Calculated properties

crystal & method & remark & result \\
\hline
pseudomorphic V/Rh(100) & DFT (PBEsol) & the same calculation in r2SCAN+rVV10 missed its lab check on wetting & film growth energy per atom for ML 1 with unstrained bulk metal as the reference (negative sign = wetting) -0.12 eV; excess surface energy of the monolayer-covered substrate over the bare substrate, bulk-metal reference -0.27 J m⁻²; energy of the substrate-capped first monolayer relative to the uncapped overlayer, per film atom -1.12 eV \\
pseudomorphic Nb/Ti(0001) & RPBE & the same calculation in r2SCAN+rVV10 missed its lab check on wetting; the slab's magnetism may be an artefact & film growth energy per atom for ML 1 with unstrained bulk metal as the reference (negative sign = wetting) 0.24 eV; incremental formation energy per atom of layer 2 vs. unstrained bulk metal 0.09 eV; incremental formation energy per atom of layer 3 vs. unstrained bulk metal 0.11 eV; excess surface energy of the monolayer-covered substrate over the bare substrate, bulk-metal reference 0.50 J m⁻²; mean adatom binding energy in the first ML, gas-phase atom reference (positive = bound) 6.15 eV; energy of the substrate-capped first monolayer relative to the uncapped overlayer, per film atom -0.08 eV \\
pseudomorphic Re/Ir(111) & DFT (PBEsol) & the same calculation in r2SCAN+rVV10 missed its lab check on wetting & film growth energy per atom for ML 1 with unstrained bulk metal as the reference (negative sign = wetting) 0.11 eV; incremental formation energy per atom of layer 2 vs. unstrained bulk metal -0.18 eV; incremental formation energy per atom of layer 3 vs. unstrained bulk metal -0.04 eV; excess surface energy of the monolayer-covered substrate over the bare substrate, bulk-metal reference 0.27 J m⁻²; mean adatom binding energy in the first ML, gas-phase atom reference (positive = bound) 8.68 eV; energy of the substrate-capped first monolayer relative to the uncapped overlayer, per film atom -0.75 eV \\
pseudomorphic Ta/c-TaN(100) with a clean substrate surface & RPBE & the same calculation in r2SCAN+rVV10 missed its lab check on wetting; depends on the slab's thickness, as the crystal is unstable; a soft, vacancy-free slab, unlike the real crystal; the slab's layers can slide, which moves energies by 0.2 eV & film growth energy per atom for ML 1 with unstrained bulk metal as the reference (negative sign = wetting) 0.74 eV; incremental formation energy per atom of layer 2 vs. unstrained bulk metal -0.10 eV; excess surface energy of the monolayer-covered substrate over the bare substrate, bulk-metal reference 1.24 J m⁻²; mean adatom binding energy in the first ML, gas-phase atom reference (positive = bound) 6.73 eV \\
pseudomorphic Re/Pt(100) & r2SCAN+rVV10 & this method missed its lab check on wetting & film growth energy per atom for ML 1 with unstrained bulk metal as the reference (negative sign = wetting) 0.97 eV; incremental formation energy per atom of layer 2 vs. unstrained bulk metal -0.27 eV; incremental formation energy per atom of layer 3 vs. unstrained bulk metal 0.02 eV; excess surface energy of the monolayer-covered substrate over the bare substrate, bulk-metal reference 2.02 J m⁻²; mean adatom binding energy in the first ML, gas-phase atom reference (positive = bound) 6.99 eV; energy of the substrate-capped first monolayer relative to the uncapped overlayer, per film atom -1.57 eV \\
pseudomorphic Al/Zr(0001) & rev-vdW-DF2 & the same calculation in r2SCAN+rVV10 missed its lab check on wetting & film growth energy per atom for ML 1 with unstrained bulk metal as the reference (negative sign = wetting) -0.48 eV; incremental formation energy per atom of layer 2 vs. unstrained bulk metal 0.04 eV; incremental formation energy per atom of layer 3 vs. unstrained bulk metal 0.01 eV; excess surface energy of the monolayer-covered substrate over the bare substrate, bulk-metal reference -0.86 J m⁻²; mean adatom binding energy in the first ML, gas-phase atom reference (positive = bound) 3.82 eV; energy of the substrate-capped first monolayer relative to the uncapped overlayer, per film atom 0.12 eV \\
pseudomorphic Re/V(100) & RPBE & the same calculation in r2SCAN+rVV10 missed its lab check on wetting; the slab's magnetism may be an artefact & film growth energy per atom for ML 1 with unstrained bulk metal as the reference (negative sign = wetting) 0.12 eV; incremental formation energy per atom of layer 2 vs. unstrained bulk metal 0.02 eV; incremental formation energy per atom of layer 3 vs. unstrained bulk metal 0.19 eV; excess surface energy of the monolayer-covered substrate over the bare substrate, bulk-metal reference 0.21 J m⁻²; mean adatom binding energy in the first ML, gas-phase atom reference (positive = bound) 6.93 eV; energy of the substrate-capped first monolayer relative to the uncapped overlayer, per film atom -0.73 eV \\
pseudomorphic Os/V(110) & rev-vdW-DF2 & the same calculation in r2SCAN+rVV10 missed its lab check on wetting & film growth energy per atom for ML 1 with unstrained bulk metal as the reference (negative sign = wetting) -0.11 eV; incremental formation energy per atom of layer 2 vs. unstrained bulk metal 0.82 eV; incremental formation energy per atom of layer 3 vs. unstrained bulk metal 0.48 eV; excess surface energy of the monolayer-covered substrate over the bare substrate, bulk-metal reference -0.29 J m⁻²; mean adatom binding energy in the first ML, gas-phase atom reference (positive = bound) 8.83 eV; energy of the substrate-capped first monolayer relative to the uncapped overlayer, per film atom 0.06 eV \\
pseudomorphic Ag on Ti(0001) & RPBE & the same calculation in r2SCAN+rVV10 missed its lab check on wetting; the slab's magnetism may be an artefact & film growth energy per atom for ML 1 with unstrained bulk metal as the reference (negative sign = wetting) -0.52 eV; incremental formation energy per atom of layer 2 vs. unstrained bulk metal -0.04 eV; incremental formation energy per atom of layer 3 vs. unstrained bulk metal 0.05 eV; excess surface energy of the monolayer-covered substrate over the bare substrate, bulk-metal reference -1.10 J m⁻²; mean adatom binding energy in the first ML, gas-phase atom reference (positive = bound) 2.54 eV; energy of the substrate-capped first monolayer relative to the uncapped overlayer, per film atom 0.93 eV \\
pseudomorphic V/Ir(110) & RPBE & the same calculation in r2SCAN+rVV10 missed its lab check on wetting & film growth energy per atom for ML 1 with unstrained bulk metal as the reference (negative sign = wetting) -1.05 eV; incremental formation energy per atom of layer 2 vs. unstrained bulk metal 0.36 eV; incremental formation energy per atom of layer 3 vs. unstrained bulk metal -0.19 eV; excess surface energy of the monolayer-covered substrate over the bare substrate, bulk-metal reference -1.57 J m⁻²; mean adatom binding energy in the first ML, gas-phase atom reference (positive = bound) 5.88 eV; energy of the substrate-capped first monolayer relative to the uncapped overlayer, per film atom -0.24 eV \\
pseudomorphic Hf on 1L-WSe$_{2}$ & DFT (PBEsol) & the same calculation in r2SCAN+rVV10 missed its lab check on wetting & film growth energy per atom for ML 1 with unstrained bulk metal as the reference (negative sign = wetting) 1.68 eV; incremental formation energy per atom of layer 2 vs. unstrained bulk metal -0.40 eV; incremental formation energy per atom of layer 3 vs. unstrained bulk metal 0.12 eV; excess surface energy of the monolayer-covered substrate over the bare substrate, bulk-metal reference 2.91 J m⁻²; mean adatom binding energy in the first ML, gas-phase atom reference (positive = bound) 5.38 eV \\
pseudomorphic Ni/Cu(111) & RPBE & the same calculation in r2SCAN+rVV10 missed its lab check on wetting & film growth energy per atom for ML 1 with unstrained bulk metal as the reference (negative sign = wetting) 0.26 eV; incremental formation energy per atom of layer 2 vs. unstrained bulk metal 0.03 eV; incremental formation energy per atom of layer 3 vs. unstrained bulk metal 0.02 eV; excess surface energy of the monolayer-covered substrate over the bare substrate, bulk-metal reference 0.71 J m⁻²; mean adatom binding energy in the first ML, gas-phase atom reference (positive = bound) 3.88 eV; energy of the substrate-capped first monolayer relative to the uncapped overlayer, per film atom -0.19 eV \\
pseudomorphic Au/Rh(111) & rev-vdW-DF2 & the same calculation in r2SCAN+rVV10 missed its lab check on wetting & film growth energy per atom for ML 1 with unstrained bulk metal as the reference (negative sign = wetting) -0.28 eV; incremental formation energy per atom of layer 2 vs. unstrained bulk metal 0.08 eV; incremental formation energy per atom of layer 3 vs. unstrained bulk metal 0.16 eV; excess surface energy of the monolayer-covered substrate over the bare substrate, bulk-metal reference -0.72 J m⁻²; mean adatom binding energy in the first ML, gas-phase atom reference (positive = bound) 3.65 eV; energy of the substrate-capped first monolayer relative to the uncapped overlayer, per film atom 0.86 eV \\
pseudomorphic Pt on TiN(111), with a full layer of O in the places of the next N & rev-vdW-DF2 & the same calculation in r2SCAN+rVV10 missed its lab check on wetting; an idealized termination & film growth energy per atom for ML 1 with unstrained bulk metal as the reference (negative sign = wetting) 1.83 eV; incremental formation energy per atom of layer 2 vs. unstrained bulk metal 0.02 eV; incremental formation energy per atom of layer 3 vs. unstrained bulk metal 0.03 eV; excess surface energy of the monolayer-covered substrate over the bare substrate, bulk-metal reference 3.79 J m⁻² \\
pseudomorphic Os/Ni(100) & RPBE & the same calculation in r2SCAN+rVV10 missed its lab check on wetting; the program warned about an electronic state & film growth energy per atom for ML 1 with unstrained bulk metal as the reference (negative sign = wetting) 0.88 eV; incremental formation energy per atom of layer 2 vs. unstrained bulk metal 0.93 eV; excess surface energy of the monolayer-covered substrate over the bare substrate, bulk-metal reference 2.24 J m⁻²; mean adatom binding energy in the first ML, gas-phase atom reference (positive = bound) 6.71 eV; energy of the substrate-capped first monolayer relative to the uncapped overlayer, per film atom -0.26 eV \\
pseudomorphic Ta/Mo(110) & DFT (PBEsol) & the same calculation in r2SCAN+rVV10 missed its lab check on wetting & film growth energy per atom for ML 1 with unstrained bulk metal as the reference (negative sign = wetting) -0.26 eV; incremental formation energy per atom of layer 2 vs. unstrained bulk metal -0.04 eV; incremental formation energy per atom of layer 3 vs. unstrained bulk metal 0.07 eV; excess surface energy of the monolayer-covered substrate over the bare substrate, bulk-metal reference -0.61 J m⁻²; mean adatom binding energy in the first ML, gas-phase atom reference (positive = bound) 9.20 eV; energy of the substrate-capped first monolayer relative to the uncapped overlayer, per film atom 0.00 eV \\